Formula  Space group  Theory  Minimum first-shell distance around Br [Å]  Longest Br–X distance (X = first-shell neighbor) [Å]
Br$_{4}$K$_{2}$NaRb  P2/m, monoclinic  r²SCAN  3.142  3.411
Br$_{2}$CdCl$_{2}$K$_{2}$  C2/m, monoclinic  HSE06  2.882  2.882
Cs2KInBr4  P2/m  r²SCAN  3.345  3.622